With DFT-PBEsol, we obtain for the Sn_Ge⁰ defect (site 2 of 4) in C2 Ge4 Si5 Sn1 (P1) (24-atom host supercell, chemical potentials taken from the elemental phases) (remark: doubtful: the cells may differ in a second way, such as a distortion that only some of them made, so their differences needn't come from the stated change) a defect formation enthalpy ΔH_f of 0.53 eV.
Calculations on the Hᵢ⁰ defect in B4 Ga1 P5 (R3m) (30-atom host supercell, chemical potentials taken from the elemental phases) with r2SCAN+D3(BJ) yield a defect formation enthalpy ΔH_f of 1.84 eV.
With DFT-r2SCAN, we obtain for the V_Cl⁰ defect in Cl1 O4 Sb3 (P2/c) (32-atom host supercell, chemical potentials taken from the elemental phases) a defect formation enthalpy ΔH_f of 3.35 eV.
With DFT-r2SCAN, we obtain for the V_Ge⁰ defect (site 1 of 3) in Ge2 Si1 (C222₁) (germanium-rich, 24 atoms/cell) a defect formation enthalpy ΔH_f of 2.89 eV.
Calculations on the Oᵢ⁰ defect in O4 Ta1 V1 (P2/c) (24-atom host supercell, chemical potentials taken from the elemental phases) with DFT-PBEsol yield a defect formation enthalpy ΔH_f of 0.20 eV.
Calculations on the V_Ta⁰ defect (site 1 of 3) in Hf1 Ta5 W6 (C2/m) (24-atom host supercell, chemical potentials taken from the elemental phases) with DFT-HSE06 (remark: doubtful: it includes the strain energy of another functional's geometry) yield a defect formation enthalpy ΔH_f of 5.67 eV.
With AM05, we obtain for the As_P⁰ defect (site 3 of 3) in Al7 As4 P3 (P1) (28-atom host supercell, chemical potentials taken from the elemental phases) (remark: doubtful: it includes the strain energy of another functional's geometry) a defect formation enthalpy ΔH_f of 0.28 eV.
With r2SCAN+rVV10, we obtain for the Hᵢ⁰ defect in Au1 Fe2 Pd6 (Fmmm) (27-atom host supercell, chemical potentials taken from the elemental phases) (remark: doubtful: it includes the strain energy of another functional's geometry) a defect formation enthalpy ΔH_f of 0.06 eV.
With DFT-r2SCAN, we obtain for the Oᵢ⁰ defect in K3 O9 Ta2 Ti1 (P-3m1) (30-atom host supercell, chemical potentials taken from the elemental phases) a defect formation enthalpy ΔH_f of 1.28 eV.
Calculations on the V_Al⁰ defect (next to 8 Ag and 4 Al) in Ag6 Al5 (Cm) (aluminum-rich, 33 atoms/cell) with SevenNet-0 (machine-learned potential) yield a defect formation enthalpy ΔH_f of 0.52 eV.
Calculations on the V_O⁰ defect (site 2 of 6) in O6 Sc3 Zr1 (P2₁/m) (40-atom host supercell, chemical potentials taken from the elemental phases) with SevenNet-0 (machine-learned potential) yield a defect formation enthalpy ΔH_f of 7.12 eV.
With DFT-r2SCAN, we obtain for the V_Ti⁰ defect (4-fold site) in Ni4 P4 Ti5 (P-1) (26-atom host supercell, chemical potentials taken from the elemental phases) a defect formation enthalpy ΔH_f of 3.21 eV.